Simulation summary

## rock-salt zirconium carbide (space group No. 225)
SCAN results
density of electronic states g(E) within roughly 0.2 eV on either side of the Fermi level: 0.133 states/eV per atom

## dhcp Co (space group P63/mmc)
GGA-PBEsol results
density of electronic states g(E) within roughly 0.2 eV on either side of the Fermi level: 0.886 states/eV per atom
mean magnitude of the group velocity on the Fermi surface: 3.320 10⁵ m/s
spin polarisation of the electronic states near the Fermi level: -62.93 %
largest on-site spin moment: 1.683 μB
measured: Co (phase not stated): ordered moment 1.71 μB (for Co, spin moment, 3d plus 4s, neutron diffraction)